Compound  Space group  System  Method  Result
Ba2Nd2Fe4O11  Cmmm  (110) surface  the study of adsorption in HSE06 (starting from r2SCAN's structures)  energy of adsorption of OH from the Heyd–Scuseria–Ernzerhof (HSE06) functional 0.32 eV
(110)-oriented tetragonal PrMnO4 surface  I41/amd, tetragonal  slab: large  the study of adsorption in HSE06 (starting from r2SCAN's structures)  energy of adsorption of OH from the Heyd–Scuseria–Ernzerhof (HSE06) functional 2.012 eV
(100)-oriented orthorhombic BaCd2O3 surface  Pmmn, orthorhombic  -  the study of adsorption in HSE06 (starting from r2SCAN's structures)  energy of adsorption of OH from the Heyd–Scuseria–Ernzerhof (HSE06) functional 1.85 eV
TiV2  I4/mmm  (001) surface  the study of adsorption in HSE06 (starting from r2SCAN's structures)  energy of adsorption of OH from the Heyd–Scuseria–Ernzerhof (HSE06) functional -1.817 eV
rhombohedral LaFeO3  R-3c  (10-14) surface  the study of adsorption in HSE06 (starting from r2SCAN's structures)  energy of adsorption of OH from the Heyd–Scuseria–Ernzerhof (HSE06) functional 0.79 eV
(100)-oriented orthorhombic LaLuO3 surface  -  -  the study of adsorption in HSE06 (starting from r2SCAN's structures)  energy of adsorption of OH from the Heyd–Scuseria–Ernzerhof (HSE06) functional 0.93 eV
(110)-oriented tetragonal CaPd2Au4 surface  I4/mmm, tetragonal  -  the study of adsorption in HSE06 (starting from r2SCAN's structures)  energy of adsorption of OH from the Heyd–Scuseria–Ernzerhof (HSE06) functional 0.22 eV; energy of oxygen adsorption with the Heyd–Scuseria–Ernzerhof (HSE06) functional 1.73 eV; HSE06 adsorption energy difference E_ads(O) − E_ads(OH) 1.51 eV
(001)-oriented monoclinic HfV2O6 surface  C2/m, monoclinic  -  the study of adsorption in HSE06 (starting from r2SCAN's structures)  energy of adsorption of OH from the Heyd–Scuseria–Ernzerhof (HSE06) functional 0.10 eV
(20-1)-oriented monoclinic SrPt2Al3 surface  C2/m, monoclinic  -  the study of adsorption in HSE06 (starting from r2SCAN's structures)  energy of adsorption of OH from the Heyd–Scuseria–Ernzerhof (HSE06) functional -1.64 eV; energy of chlorine adsorption with the Heyd–Scuseria–Ernzerhof (HSE06) functional -2.19 eV; HSE06 adsorption energy difference E_ads(Cl) − E_ads(OH) -0.558 eV
thortveitite (Sc2Si2O7)  -  (110)-oriented surface  the study of adsorption in HSE06 (starting from r2SCAN's structures)  energy of adsorption of OH from the Heyd–Scuseria–Ernzerhof (HSE06) functional 2.08 eV
ilmenite-type MnGeO3  R-3  (0001) surface  the study of adsorption in HSE06 (starting from r2SCAN's structures)  energy of adsorption of OH from the Heyd–Scuseria–Ernzerhof (HSE06) functional 0.68 eV
(011)-oriented orthorhombic Mg4NiPb surface  Immm, orthorhombic  -  the study of adsorption in HSE06 (starting from r2SCAN's structures)  energy of adsorption of OH from the Heyd–Scuseria–Ernzerhof (HSE06) functional -1.50 eV; energy of chlorine adsorption with the Heyd–Scuseria–Ernzerhof (HSE06) functional -2.10 eV; HSE06 adsorption energy difference E_ads(Cl) − E_ads(OH) -0.596 eV
(101)-oriented orthorhombic AgMgVO4 surface  Pnma, orthorhombic  -  the study of adsorption in HSE06 (starting from r2SCAN's structures)  energy of adsorption of OH from the Heyd–Scuseria–Ernzerhof (HSE06) functional 1.37 eV
(0001)-oriented trigonal HfMo2O8 surface  P-3m1, trigonal  -  the study of adsorption in HSE06 (starting from r2SCAN's structures)  energy of adsorption of OH from the Heyd–Scuseria–Ernzerhof (HSE06) functional 2.79 eV
(130)-oriented orthorhombic Ti3S surface  Cmcm, orthorhombic  -  the study of adsorption in HSE06 (starting from r2SCAN's structures)  energy of adsorption of OH from the Heyd–Scuseria–Ernzerhof (HSE06) functional -2.38 eV; energy of chlorine adsorption with the Heyd–Scuseria–Ernzerhof (HSE06) functional -2.79 eV; HSE06 adsorption energy difference E_ads(Cl) − E_ads(OH) -0.403 eV
(0001)-oriented rhombohedral InNbO3 surface  R-3, rhombohedral  -  the study of adsorption in HSE06 (starting from r2SCAN's structures)  energy of adsorption of OH from the Heyd–Scuseria–Ernzerhof (HSE06) functional 1.35 eV